## CaFe2O12Si4 in C2, No. 5
r²SCAN+U and HSE06 results
static dielectric constant: 9